| Formula | System | Theory | Remark | Result |
|---|---|---|---|---|
| beta-trisilicon tetranitride | interstitial Si, charge +3, Cs symmetry, local vibrational mode: the highest of 2 found about its light atoms, mostly of atoms other than the defect's Si, in a phonon gap | RPBE at r²SCAN's lattice | its lab check passed, but had no case like this; further local modes may be missing; may lie within the host's longitudinal optical band | harmonic frequency ω 774 cm^-1 |
| bare Rh(111) | surface Rh atom (bonded to 9 Rh, and to O of the adsorbate; 0.1 Å above the adsorbate-free surface's top heavy atom; one of 2 alike) beside intact adsorbed HCHO, coverage 1.01 per nm² | PBEsol ΔSCF on r²SCAN+rVV10 geometries | - | Rh 3d5/2 core-electron binding energy (CEBE) from EF on a scale anchored to one measured line 307.00 eV; XPS chemical shift of Rh 3d5/2 from the substrate component -0.22 eV |
| gaseous Mo(PMe3)⁻ | sextet, anion of: (trimethylphosphine)molybdenum | ωB97M-V//ωB97X-D3(BJ) | the quartet is spin-contaminated, so the true gap may differ much | change in electronic energy from sextet to quartet 0.39 eV |
| dimerized Si(100) (2×1) with a monolayer of H, one on each dimer atom | Cl atom (bonded to Si of the surface) of reacted PCl3 (split into Cl2P (on Si) and Cl (on Si)), coverage 0.85 per nm² | r²SCAN on r²SCAN+rVV10 geometries | other products may be lower | ground-state q_Bader(Cl) -0.76 e; Bader charge of Cl with the core hole (hole charge included) -0.02 e; number of electrons gained by the adsorbate on core-hole formation from Bader analysis, which overestimates the charge transfer 0.19 |
| CH₃C(CH₂)OH adsorbed on RhAl(110) exposing both Al and Rh atoms | - | r²SCAN+rVV10//rev-vdW-DF2 | the same calculation in rev-vdW-DF2 missed its lab check | adsorption energy, with more negative values meaning stronger binding -1.29 eV; ΔEf (vs. CH₄(g), H₂O(g), H₂(g)) 2.44 eV |
| NH-covered Si-terminated TaSi₂(101̄2) | 1.53 nm² cell | optB88-vdW//rev-vdW-DF2 | not checked against measurements | mean formation energy per adsorbate at 0.7 per nm², against NH₃(g) and H₂(g) -1.23 eV |
| Ru(0001) slab with H adatoms in threefold fcc sites at full monolayer coverage | Ta atom (in C10H31N5Ta, which has no bond to the surface; bonded to 5 N) of reacted Ta(NMe2)5 (turned into C10H31N5Ta (with H from the slab, with no bond to the surface)), coverage 0.99 per nm² | RPBE ΔSCF on r²SCAN+rVV10 geometries | its lab check passed, but had no case like this; its calibration, in a metal, may not carry over; other products may be lower; the hole is probably overscreened in this small cell; a charge-transfer final state, so the main line may lie higher; less sure for a transition metal in a compound | Ta 4f7/2 core-electron binding energy (CEBE) from EF on a scale anchored to one measured line 24.81 eV |
| amorphous SiO2 with 4.1 OH per nm² | etch step (*O)3Si(OH) + HF(g) + HF(g) → (*O)2SiF(OH) + *OH + HF(g) (HF breaking the Si-O back bond, with a second HF as the proton's relay), at a site where one Si atom starts bonded to O at 1.59, O at 1.61, O at 1.64, O at 1.65 Å, 1.45 nm² cell | rev-vdW-DF2//r²SCAN+rVV10 | not checked against measurements; a better way to the gas may need less; one patch of a glass that a learned potential made; one site of one small amorphous model; the surface is metastable, as it has a lower form | energy change on desorption of the gaseous product 0.30 eV |
| two-atom system of uncharged C and N in free space | lowest electronic state found, classical scattering by the repulsive part of the potential, by centre-of-mass energy | scalar-relativistic LDA | not checked against measurements | elastic momentum-transfer cross section Qm at 100 eV 1.12 Å²; elastic momentum-transfer cross section Qm at 300 eV 0.573 Å²; elastic momentum-transfer cross section Qm at 1000 eV 0.203 Å²; elastic momentum-transfer cross section Qm at 3000 eV 0.0662 Å² |
| H_i defect in amorphous In-Zn oxide, cation ratio In:Zn = 1:2 | - | HSE06 (relaxed in HSE06) + transition-state theory with r²SCAN prefactors | a learned potential made the glass; the activation energy is too high, to judge by measurements | sample-to-sample σ of the diffusion activation energy Ea(D), charge +1, temperature range 100–400 °C 0.12 eV |
| bare Cu(111) substrate | ordered monolayer of the carboxylic acid C11H5F17O2 (R-COOH → RCOO* + ½ H2, R = 1H,1H,2H,2H-perfluorodecyl) | r²SCAN+rVV10 on rev-vdW-DF2 geometries | not checked against measurements; a small difference, which magnifies errors | ΔE per added molecule (2.60 → 3.04 molecules/nm², ΔE < 0 favorable) -2.6 eV; ΔE per added molecule (3.04 → 3.64 molecules/nm², ΔE < 0 favorable) -2.2 eV |
| amorphous In-Ga-O with In:Ga = 1:1 | In atom (bonded to 6 O at 2.10 to 2.36 Å) (the higher in coupling of 2 such), defect-free, quenched sample 3 | DFT-r2SCAN | such values missed their lab check, which had only other elements; a learned potential made the glass | ¹¹⁵In NMR quadrupolar coupling parameter C_Q 160 MHz; asymmetry parameter η of the electric field gradient tensor 0.46 |